First-principles data

crystal; symmetry; case; theory; remark; substitution energy [eV]
2H-SiGe; -; substitutional Al impurity at the Si site, sublattice concentration 1/18; PBE; doubtful: it includes the strain energy of another functional's geometry; 0.30
Mo1 S2 Se2 Ti1; #187; substitutional Sc impurity at the Ti site, sublattice concentration 1/4; LDA; doubtful: it includes the strain energy of another functional's geometry; -0.11
NaZnSb (sodium zinc antimonide); #129; substitutional Ga impurity at the Zn site, sublattice concentration 1/8; PBE; doubtful: it includes the strain energy of another functional's geometry; 0.12
In3As2Sb; P3m1; Sn substituting for Sb, 1 in 4; PBEsol+D3; doubtful: it includes the strain energy of another functional's geometry; 0.54
Ge₃N₄ (trigermanium tetranitride); #220; substitutional C impurity at the N site, sublattice concentration 1/16; SevenNet-l3i5 (machine-learned potential); -; 2.03
Nb1 S6 W2; -; substitutional Bi impurity at the S site (next to 1 Nb and 2 W) in a sheet, sublattice concentration 1/30; r²SCAN; -; 2.58
Cd4 Se3 Te1; #8; substitutional S impurity at the Se site (site 2 of 3), sublattice concentration 1/12; SevenNet-0 (machine-learned potential); -; 0.04
geversite (platinum diantimonide); -; substitutional Cu impurity at the Pt site, sublattice concentration 1/8; PET-OMat-S (machine-learned potential); -; 1.73
Zr2BC; R-3m; Ta substituting for Zr, 1 in 14; PBE; -; -0.22
Al2 Ta1 Ti1; #12; substitutional Zn impurity at the Al site (next to 4 Al, 5 Ta and 3 Ti), sublattice concentration 1/18; PET-OMat-S (machine-learned potential); -; 0.42
Ag3 As1 Se4; #121; substitutional Hg impurity at the Ag site (site 1 of 2), sublattice concentration 1/12; PBE; doubtful: it includes the strain energy of another functional's geometry; -0.11
Al1 Mg3 Pt2; #227; substitutional Fe impurity at the Pt site, sublattice concentration 1/8; PET-OMat-S (machine-learned potential); -; 2.51